Calculated properties

* TiN(100) slab, bare before N was replaced by 2 O at 11.2 per nm², recoil ejection of O from the surface, 0.71 nm² slab at 0 K, O launched at 11.31 eV along the outward normal from 0.08 Å below the top atom, 2 bonds to substrate Ti, single run: r2SCAN molecular dynamics gain in potential energy (at 56.5 fs) 9.34 eV, gain in potential energy (at 72.25 fs) 9.59 eV
* amorphous HfO2 with 6.7 OH per 100 Å², then with 0.8 OH per 100 Å² replaced by Cl, recoil ejection of HfCl from the surface, single trajectory, recoil energy 14.72 eV, whole HfCl group kicked along the outward surface normal, 6 Hf–O bonds to the surface, group's Hf atom 2.19 Å below the topmost atom, 1.19 nm² cell, 0 K: r2SCAN molecular dynamics (remark: may be off, as the trajectory didn't conserve energy well; a learned potential made the glass) gain in potential energy (at 148.58 fs) 8.31 eV, gain in potential energy (at 185.18 fs) 9.46 eV, gain in potential energy (at 217.18 fs) 9.61 eV, gain in potential energy (at 251.39 fs) 9.81 eV, gain in potential energy (at 287.3 fs) 10.40 eV
* bare Cu(111), one impact of a neutral 25 eV Kr atom, incident along the normal, on a line that passes 0.71 Å from Cu at the top and 1.90 Å from Cu at the top, slab at 0 K, depths below the host's highest atom, negative above it: r2SCAN molecular dynamics (remark: one trajectory, not a mean) gain in potential energy (at 1.3 fs) -0.04 eV, gain in potential energy (at 9.8 fs) -0.04 eV, gain in potential energy (at 18.4 fs) 0.13 eV, gain in potential energy (at 27.1 fs) 1.20 eV, gain in potential energy (at 36.3 fs) 7.73 eV, gain in potential energy (at 40.8 fs) 11.10 eV
* F/Si(100)-(2×1) (two F per dimer, one on each atom), one impact of a neutral 50 eV Ar atom, normal-incidence trajectory, lateral offset 1.28 Å from F (1.5 Å above top) and 1.26 Å from Si (at top), T = 0 K, depths from the top host atom (positive into the slab): r2SCAN molecular dynamics (remark: one trajectory, not a mean) gain in potential energy (at 330 fs) 24.40 eV, gain in potential energy (at 372 fs) 23.92 eV, gain in potential energy (at 540 fs) 19.58 eV
* fluorinated wurtzite ZnO(0001), with 5.6 bridging F per nm², recoil ejection of F from the surface, 1.08 nm² slab at 0 K, F launched at 5.553 eV along the outward normal from 0.01 Å below the top atom, 3 bonds to substrate Zn, single run: r2SCAN molecular dynamics (remark: the fragment may still share charge with the slab where its flight was stopped) gain in potential energy (at 7.32 fs) 0.69 eV, gain in potential energy (at 15.45 fs) 1.88 eV, gain in potential energy (at 23.26 fs) 2.76 eV, gain in potential energy (at 34.26 fs) 3.53 eV, gain in potential energy (at 46.98 fs) 3.87 eV
* a-SiO2 with an areal Si-CH3 density of 4.1 per nm², one impact of a neutral 35 eV Ar atom, normal incidence, trajectory passing 0.98 Å from a H atom 1.2 Å above the top and 1.54 Å from a H atom 1.4 Å above the top, slab at 0 K, depth measured down from the host's highest atom, negative above it: r2SCAN molecular dynamics (remark: the total energy wasn't well conserved; one trajectory, not a mean; a learned potential made the glass) gain in potential energy (at 1 fs) 0.00 eV, gain in potential energy (at 6 fs) 0.24 eV, gain in potential energy (at 11 fs) 1.62 eV, gain in potential energy (at 16.1 fs) 4.74 eV, gain in potential energy (at 22.5 fs) 8.93 eV, gain in potential energy (at 29 fs) 9.87 eV
* Ge(100)-(2×1), with one OH and one H on each dimer, and every OH on the same side of the row, recoil ejection of GeH from the surface, kick along the outward normal to the group GeH as a whole, which has 3 Ge-Ge bonds to the surface and whose Ge lies 2.12 Å below the highest atom, 1.28 nm² cell at 0 K, one trajectory after a recoil of 8.223 eV: r2SCAN molecular dynamics gain in potential energy (at 124.71 fs) 5.56 eV, gain in potential energy (at 154.81 fs) 6.12 eV, gain in potential energy (at 187.88 fs) 6.09 eV
* GaN(0001) carrying 3 Cl per 4 outermost Ga, one impact of a neutral 35 eV Ar atom, target at 0 K, bombarded at normal incidence, line of incidence 1.42 Å from Cl (1.8 Å above the surface) and 0.16 Å from Ga (0.1 Å deep), depth zero at the highest host atom, negative on the vacuum side: r2SCAN molecular dynamics (remark: the total energy wasn't well conserved; one trajectory, not a mean) gain in potential energy (at 34.6 fs) 9.94 eV, gain in potential energy (at 39.3 fs) 14.53 eV, gain in potential energy (at 58.1 fs) 16.48 eV, gain in potential energy (at 108.5 fs) 21.41 eV, gain in potential energy (at 147.5 fs) 16.62 eV, gain in potential energy (at 172.2 fs) 15.46 eV
* pristine (100) facet of MgO, one impact of a neutral 25 eV Ar atom, incident along the normal, aimed at a point 0.1 Å from the middle of the widest gap between the top atoms, on a line that passes 1.40 Å from O at the top and 1.45 Å from Mg at the top, slab at 0 K, depths below the host's highest atom, negative above it: r2SCAN molecular dynamics (remark: the total energy wasn't well conserved; one trajectory, not a mean) gain in potential energy (at 37.1 fs) 11.87 eV, gain in potential energy (at 80 fs) 20.34 eV, gain in potential energy (at 129.6 fs) 9.59 eV, gain in potential energy (at 149.4 fs) 7.20 eV, gain in potential energy (at 158.6 fs) 7.07 eV, gain in potential energy (at 176.8 fs) 5.36 eV
* (111)-oriented aluminum with 1.2 × 10¹⁴ chlorine atoms/cm² added to its bare surface, recoil ejection of Cl from the surface, outermost Cl atom with 1 Cl-Al bond to the surface, 4.799 eV recoil along the outward surface normal, 0.83 nm² cell, 0 K, single trajectory: r2SCAN molecular dynamics (remark: the fragment may still share charge with the slab where its flight was stopped) gain in potential energy (at 104.15 fs) 3.60 eV
* Cl/Si0.5Ge0.5(100)-(2×1) at a coverage of 1 Cl per dimer atom, one impact of a neutral 35 eV Ar atom, incidence 0° from the normal, target 0.1 Å from the outermost atom, Cl, straight path 0.10 Å from Cl elevated 2.0 Å above the top and 0.75 Å from Ge at the top, T_slab = 0 K, depth counted down from the host's highest atom, negative above: r2SCAN molecular dynamics (remark: one trajectory, not a mean) gain in potential energy (at 53.5 fs) 5.10 eV, gain in potential energy (at 75.4 fs) 14.78 eV, gain in potential energy (at 99.5 fs) 15.44 eV, gain in potential energy (at 123.8 fs) 19.95 eV, gain in potential energy (at 165.8 fs) 23.27 eV, gain in potential energy (at 500.9 fs) 16.22 eV
* surface of amorphous InGaZnO4, initially bare, with 3.4 HF per nm² added, recoil ejection of F from the surface, one trajectory with 6.529 eV imparted along the outward normal to F lying 0.90 Å below the uppermost atom and held to the surface by 1 F-In bond, 1.16 nm² surface cell at 0 K: r2SCAN molecular dynamics (remark: the fragment may still share charge with the slab where its flight was stopped; a learned potential made the glass) gain in potential energy (at 62.66 fs) 4.08 eV, gain in potential energy (at 76.16 fs) 4.22 eV
* β-Si3N4(0001) with 6.0 F and 6.0 NH per nm², recoil ejection of SiF from the surface, kick 50° from the outward normal at a random open azimuth to the group SiF as a whole, which has 3 Si-N bonds to the surface and whose Si lies 1.28 Å below the highest atom, 1.50 nm² cell at 0 K, one trajectory after a recoil of 27.73 eV: r2SCAN molecular dynamics gain in potential energy (at 7.63 fs) 5.42 eV, gain in potential energy (at 16.32 fs) 9.66 eV, gain in potential energy (at 26.3 fs) 11.38 eV, gain in potential energy (at 38.73 fs) 14.40 eV, gain in potential energy (at 53.32 fs) 15.36 eV, gain in potential energy (at 70.2 fs) 16.56 eV
* rearranged form of amorphous Al2O3 with F, then modified (O replaced by 2 F: 1.8 per nm²), recoil ejection of AlF from the surface, 13.15 eV kick of the AlF group as a whole away from the surface along its normal, attached through 1 Al-O and 3 Al-F bonds, Al 1.46 Å below the topmost atom, 1.11 nm² cell at 0 K, one trajectory: r2SCAN molecular dynamics (remark: a learned potential made the glass) gain in potential energy (at 7.32 fs) 1.69 eV, gain in potential energy (at 15.04 fs) 4.29 eV, gain in potential energy (at 23.94 fs) 6.61 eV, gain in potential energy (at 38.11 fs) 8.35 eV, gain in potential energy (at 55.69 fs) 9.27 eV, gain in potential energy (at 76.81 fs) 9.67 eV
* (100)-oriented molybdenum with 2.5 × 10¹⁴ fluorine atoms/cm² added to its bare surface, recoil ejection of MoF from the surface, MoF kicked as a unit along the outward surface normal, shared ligands included, bound by 9 Mo-Mo and 1 F-Mo bonds, Mo 1.67 Å below the topmost atom, 0.79 nm² supercell, T = 0 K, one 7.908 eV recoil trajectory: r2SCAN molecular dynamics gain in potential energy (at 15.34 fs) 1.31 eV, gain in potential energy (at 31.86 fs) 2.80 eV, gain in potential energy (at 50.37 fs) 3.94 eV, gain in potential energy (at 73.57 fs) 4.93 eV, gain in potential energy (at 96.45 fs) 5.48 eV, gain in potential energy (at 128.17 fs) 6.02 eV